HSE06 predicts that the (110) surface of chalcopyrite MgSiP2 (I-42d) (ending in P over MgSi, from the bulk band edges) has an ionization energy of 5.90 eV.